Simulation summary

* rock-salt KH(100) contacted by bcc K(100): r2SCAN+rVV10 with HSE06 band edges (remark: this method failed a lab check: a barrier's change between two metals on one substrate) barrier height ΦBn 1.22 eV, barrier height ΦBp 3.29 eV
* cubic CoAl2O4(111) on a hexagonal WS2(0001) substrate: r2SCAN+rVV10 d_min (film–substrate) 2.62 Å, interface dipole potential 0.454 eV
* cubic GaSb(110) contacted by cubic TiIr3(110), lattice match 2: r2SCAN+rVV10 with HSE06 band edges (remark: this method failed a lab check: a barrier's change between two metals on one substrate) barrier height ΦBn 0.553 eV, barrier height ΦBp 0.0614 eV
* TiSi2(001) (Fddd) on a cubic TaN(100) substrate, lattice match 2: r2SCAN+rVV10 work of separation per unit area 2.63 J/m2, d_min (film–substrate) 2.12 Å, contact potential difference Φ(TiSi2) − Φ(TaN) 0.571 eV
* R-3m KSmS2(10-14) on C2/m Ga2O3(100): r2SCAN+rVV10 with HSE06 band edges (remark: 4f levels left out) barrier height for holes going from KSmS2 to Ga2O3 2.15 eV, barrier height for electrons going from Ga2O3 to KSmS2 1.07 eV
* orthorhombic FeAl3Si2(001) on a cubic TiC(100) substrate: r2SCAN+rVV10 work of separation per unit area 3.05 J/m2, d_min (film–substrate) 1.90 Å, contact potential difference Φ(FeAl3Si2) − Φ(TiC) 0.0708 eV
* wurtz-stannite Cu2CdSiS4(010) on a rock-salt NaI(110) substrate, lattice match 3: r2SCAN+rVV10 work of separation per unit area 0.425 J/m2, d_min (film–substrate) 2.74 Å, interface dipole potential 0.585 eV
* Fm-3m Al(110) on P213 PtAl(110): r2SCAN+rVV10 work of separation per unit area 3.74 J/m2, d_min (film–substrate) 2.43 Å, contact potential difference Φ(Al) − Φ(PtAl) -0.630 eV
* cubic NaBr(100) on a zinc-blende ZnTe(110) substrate: r2SCAN+rVV10 work of separation per unit area 0.232 J/m2, d_min (film–substrate) 2.76 Å, interface dipole potential -0.738 eV
* cubic BaSe(100) on a cubic MgTe2(100) substrate: r2SCAN+rVV10 work of separation per unit area 0.331 J/m2, d_min (film–substrate) 3.17 Å, interface dipole potential -0.571 eV
* Y3Zr2N4 (#164): r2SCAN+rVV10 first-stage gravimetric Mg uptake capacity 2.2 %
* Cmc21 K2S3(100) on Fd-3m Si(100): r2SCAN+rVV10 with HSE06 band edges barrier height for holes going from K2S3 to Si -0.823 eV, barrier height for electrons going from Si to K2S3 0.428 eV
* MoSe2 on ZrSSe: HSE06 with r2SCAN's spin-orbit shift calculated energy gap of ZrSSe 1.38 eV, calculated energy gap of MoSe2 1.79 eV
* Tl(0001) on Sr-ended SrSnO3(010) (orthorhombic perovskite structure): r2SCAN+rVV10 with HSE06 band edges barrier height ΦBn 0.491 eV
* YNiSi (#62): DFT-r2SCAN mean atomic volume 17.0 Å³ per atom
* orthorhombic Sc2S3(001) on a cubic Cu3NbS4(110) substrate: r2SCAN+rVV10 work of separation per unit area 0.908 J/m2, d_min (film–substrate) 2.16 Å, interface dipole potential 0.136 eV
* orthorhombic Ba2ZnBi2(010) on a monoclinic TaON(100) substrate: r2SCAN+rVV10 work of separation per unit area 1.06 J/m2, d_min (film–substrate) 2.57 Å, interface dipole potential -1.98 eV
* hexagonal MoN(11-20) on an orthorhombic Tl2BeF4(100) substrate: r2SCAN+rVV10 (remark: this method failed a lab check: work of separation) work of separation per unit area 1.15 J/m2
* β-BaB2O4(11-20) on a cubic PbS(111) substrate: r2SCAN+rVV10 work of separation per unit area 0.809 J/m2, d_min (film–substrate) 2.46 Å, interface dipole potential -0.800 eV
* orthorhombic K2S3(110) on a tetragonal SnO2(100) substrate: r2SCAN+rVV10 work of separation per unit area 0.570 J/m2, d_min (film–substrate) 2.46 Å, interface dipole potential -2.31 eV
* Im-3m W(110) on P2/c GdTaO4(010): r2SCAN+rVV10 (remark: this method failed a lab check: work of separation) work of separation per unit area 1.43 J/m2
* I-4 Ni3P(110) on R3m GeTe(11-20): r2SCAN+rVV10 with HSE06 band edges (remark: this method failed a lab check: a barrier's change between two metals on one substrate) barrier height ΦBn 0.798 eV
* MoSeTe/WSSe heterobilayer: r2SCAN+rVV10 with HSE06 band edges (remark: this method failed a lab check: barrier for holes) barrier height for holes going from WSSe to MoSeTe -0.202 eV
* Ge(100) covered by Cr3Ge: r2SCAN with HSE06 band edges barrier height ΦBn 0.523 eV, barrier height ΦBp 0.130 eV
* hexagonal C(0001) on a rhombohedral In5Cl9(11-20) substrate: r2SCAN+rVV10 (remark: this method failed a lab check: work of separation) work of separation per unit area 0.246 J/m2
* trigonal Ge2Sb2Te5(0001) on an orthorhombic KCuO2(010) substrate: r2SCAN+rVV10 work of separation per unit area 0.166 J/m2, d_min (film–substrate) 3.54 Å, interface dipole potential 1.25 eV
* AlAs(110) covered by Bi: DFT-r2SCAN interface energy E_int 0.713 J/m2
* Ba0.5Pb0.5SnO3/KNbO3, pseudomorphic on Ba0.5Pb0.5SnO3(001): a dielectric-dependent hybrid+SOC (remark: this method failed a lab check: barrier for electrons) barrier height for electrons going from Ba0.5Pb0.5SnO3 to KNbO3 -0.0445 eV
* SrFI/ZrSe2 heterobilayer: r2SCAN+rVV10 with HSE06 band edges barrier height for electrons going from ZrSe2 to SrFI 3.12 eV
* cubic NbRuSb(100) deposited on cubic CaSe(100), lattice match 2: r2SCAN+rVV10 with HSE06 band edges barrier height for holes going from NbRuSb to CaSe 1.78 eV, barrier height for electrons going from CaSe to NbRuSb -0.0751 eV
* P-3m1 SrMg2Sb2(0001) on Pm-3m SrTiO3(100): r2SCAN+rVV10 work of separation per unit area 1.35 J/m2, d_min (film–substrate) 2.03 Å, interface dipole potential -0.172 eV
* PtSTe/PtSeTe heterobilayer: r2SCAN+rVV10 with HSE06 band edges (remark: this method failed a lab check: barrier for holes) barrier height for holes going from PtSeTe to PtSTe 0.149 eV